First-principles data

HSE predicts that orthorhombic K₂B₂S₅ (Pnma) has a magnetization M of 0.00 μB/atom. r²SCAN gives Zn2AuGaSe4 (I-42m) a magnetization M of 0.00 μB/atom. r²SCAN gives trigonal Sc₂Mg₁₄N₃ (P3̄m1) a magnetization M of 0.00 μB/atom. HSE gives Ce3N4 (I-43d) a magnetization M of 0.00 μB/atom. r²SCAN predicts that Hf5Zr3Ti (P-62m) (remark: the magnetic order is undecided) has a magnetization M of 0.03 μB/atom. r²SCAN gives Sc4MgHfOs4 (P4/mmm) a magnetization M of 0.00 μB/atom. r2SCAN+rVV10 predicts that Sr3PbSe2S2 (P4/mmm) has a magnetization M of 0.00 μB/atom. r²SCAN predicts that monoclinic Y₄CdMo₃O₁₆ (P2/c) has a magnetization M of 0.00 μB/atom. r²SCAN predicts that tetragonal YO (P4/nmm) has a magnetization M of 0.00 μB/atom. vdW-DF-cx predicts that trigonal BiGeSbO₆ (P312) has a magnetization M of 0.00 μB/atom. r²SCAN predicts that tetragonal MgCoGe (P4/nmm) (remark: the magnetic order is undecided) has a magnetization M of 0.00 μB/atom. r²SCAN gives monoclinic Gd₃ScO₆ (P2₁/c) (remark: the magnetic order is undecided) a magnetization M of 0.70 μB/atom. r²SCAN gives CrSiP2ON5 (Cm) a magnetization M of 0.00 μB/atom. r2SCANh predicts that tetragonal Rb₂ZnAlAs₂I (I4̄m2) has a magnetization M of 0.00 μB/atom. r2SCAN+rVV10 predicts that monoclinic Cu₂Ga₂Te₃Se (C2) has a magnetization M of 0.00 μB/atom. r²SCAN gives orthorhombic Ni₂AlB₂ (Cmmm) a magnetization M of 0.00 μB/atom. r2SCAN+rVV10 predicts that tetragonal MgGa₂SnAs₄ (I4̄2m) has a magnetization M of 0.00 μB/atom. r2SCAN+rVV10 gives orthorhombic ordered ScSe₀.₇₅S₀.₂₅ (Cmmm) a magnetization M of 0.00 μB/atom. rev-vdW-DF2 gives tetragonal Ca₅Bi₂O₅ (P4/mmm) a magnetization M of 0.00 μB/atom. r²SCAN gives hexagonal Cu₃Ge (P6₃/mmc) a magnetization M of 0.00 μB/atom. HSEsol gives orthorhombic ordered Mg₀.₂₅Cd₀.₇₅Te (Amm2) a magnetization M of 0.00 μB/atom. GGA-PBEsol predicts that rhombohedral CuZnSe₂ (R3m) has a magnetization M of 0.00 μB/atom. r2SCAN+rVV10 predicts that cubic SrCaAlGeO₆ (F4̄3m) has a magnetization M of 0.00 μB/atom. r²SCAN predicts that NaPdAl4As2 (R-3m) has a magnetization M of 0.00 μB/atom. r²SCAN predicts that monoclinic ScGaTi₄Nb₂O₁₆ (P2) has a magnetization M of 0.00 μB/atom. r²SCAN predicts that rhombohedral SnGeTeSe (R3m) has a magnetization M of 0.00 μB/atom. r2SCAN+rVV10 gives tetragonal KAuH₃ (I4/mmm) a magnetization M of 0.00 μB/atom. r²SCAN gives Zn2GeSiN4 (P21) a magnetization M of 0.00 μB/atom. r2SCAN+rVV10 predicts that triclinic Bi₂Hg₃TaF₁₂ (P1̄) has a magnetization M of 0.00 μB/atom. r2SCAN+rVV10 predicts that KAlSn5 (P3121) has a magnetization M of 0.00 μB/atom. r²SCAN predicts that Au3ScO6 (P-1) has a magnetization M of 0.00 μB/atom. r2SCAN+rVV10 predicts that monoclinic ordered Mg₀.₅Cd₀.₅Sb₂ (C2) has a magnetization M of 0.00 μB/atom.